* tetragonal Rb4OBr2 [I4/mmm]: GW (G₀W₀@HSE06) theoretical energy band gap 2.98 eV